Task: estimate the r2SCAN+D3(BJ) result for the (100) surface of Sr2CeO4 (space group Pbam) (12.1 Å film) (remark: doubtful: it includes the strain energy of another functional's geometry).
Answer: surface formation energy 1.37 J/m^2

Task: estimate the DFT (PBEsol) result for the (10-10) surface of CsInBr3 (space group R-3) (9.4 Å film).
Answer: surface formation energy 0.15 J/m^2

Task: estimate the HSE06 hybrid DFT result for Pd3Ag2Sn(001) surface (space group P2/m, no. 10) (6.9 Å film) (remark: doubtful: it includes the strain energy of another functional's geometry).
Answer: surface formation energy 0.93 J/m^2

Task: estimate the PET-MAD-S 1.6 (machine-learned potential) result for Tl5F3Br2(010) surface (space group C2/m, no. 12) (4.3 Å film).
Answer: surface formation energy 0.11 J/m^2

Q: What does HSE06 hybrid DFT give for Ta2Co(100) surface (space group I4/mcm, no. 140) (6.1 Å film) (remark: doubtful: it includes the strain energy of another functional's geometry)?
A: The surface formation energy is 3.15 J/m^2.

Task: estimate the BEEF-vdW result for Sr4Zn(101) surface (space group I4/m, no. 87) (11.2 Å film) (remark: doubtful: it includes the strain energy of another functional's geometry).
Answer: surface formation energy 0.52 J/m^2

Task: estimate the optB86b-vdW result for Rh2Pt(0001) surface (space group P-3m1, no. 164) (13.2 Å film).
Answer: surface formation energy 2.72 J/m^2

Q: What does SCAN+rVV10 give for ScNiGe(010) surface (space group Pnma, no. 62) (8.1 Å film) (remark: doubtful: it includes the strain energy of another functional's geometry)?
A: The surface formation energy is 2.05 J/m^2.

Task: estimate the vdW-DF2 result for Cs2VF4(001) surface (space group I4/mmm, no. 139) (21.9 Å film) (remark: not the ground state; doubtful: it includes the strain energy of another functional's geometry).
Answer: surface formation energy 0.17 J/m^2

Task: estimate the HSE06 hybrid DFT result for MgZrZn2(110) surface (space group P4/mmm, no. 123) (6.5 Å film) (remark: doubtful: it includes the strain energy of another functional's geometry).
Answer: surface formation energy 1.29 J/m^2

Task: estimate the DFT (PBEsol) result for Ti2ZrMoC4(11-20) surface (space group R3m, no. 160) (4.7 Å film).
Answer: surface formation energy 3.48 J/m^2

Q: What does WC give for the (010) surface of MgF2 (space group Pbcn) (8.3 Å film) (remark: doubtful: it includes the strain energy of another functional's geometry)?
A: The surface formation energy is 0.88 J/m^2.

Task: estimate the MACE-MPA-0 (machine-learned potential) result for BaLaCuS3(010) surface (space group P21/m, no. 11) (6.1 Å film).
Answer: surface formation energy 0.72 J/m^2

Task: estimate the r2SCAN+rVV10 result for Sc2V3O8(100) surface (space group C2/m, no. 12) (9.9 Å film) (remark: doubtful: it includes the strain energy of another functional's geometry).
Answer: surface formation energy 1.87 J/m^2

Q: What does r2SCAN meta-GGA give for TaFe4Al3(110) surface (space group P4/mmm, no. 123) (10.3 Å film) (remark: doubtful)?
A: The surface formation energy is 1.83 J/m^2.

Task: estimate the DFT (PBEsol) result for SrAl(11-20) surface (space group R-3m, no. 166) (11.2 Å film).
Answer: surface formation energy 0.73 J/m^2

Q: What does PET-OMAD-S (machine-learned potential) give for the (001) surface of NaGaAs (space group C2/m) (7.1 Å film)?
A: The surface formation energy is 0.20 J/m^2.

Q: What does PET-OMAD-S (machine-learned potential) give for CsAsH(010) surface (space group C2/m, no. 12) (11.3 Å film)?
A: The surface formation energy is 0.31 J/m^2.

Q: What does r2SCAN+D3(BJ)+SOC give for the (11-20) surface of NbAuAl (space group P-6m2) (13.1 Å film) (remark: doubtful: it includes the strain energy of another functional's geometry)?
A: The surface formation energy is 2.17 J/m^2.

Q: What does PET-MAD-S 1.6 (machine-learned potential) give for Pt2AgGa2(100) surface (space group P4/mbm, no. 127) (7.4 Å film)?
A: The surface formation energy is 1.43 J/m^2.

Q: What does MACE-MPA-0 (machine-learned potential) give for the (001) surface of CeSb (space group Fm-3m) (12.5 Å film)?
A: The surface formation energy is 0.56 J/m^2.

Q: What does HSE06 hybrid DFT give for the (10-11) surface of In2Te3 (space group R-3c) (12.2 Å film) (remark: doubtful: it includes the strain energy of another functional's geometry)?
A: The surface formation energy is -0.01 J/m^2.

Task: estimate the DFT (PBEsol) result for D1a WNi4(101) surface (6.0 Å film).
Answer: surface formation energy 3.27 J/m^2

Q: What does DFT (PBEsol) give for Fe3Ni5(11-20) surface (space group R3m, no. 160) (4.9 Å film)?
A: The surface formation energy is 2.69 J/m^2.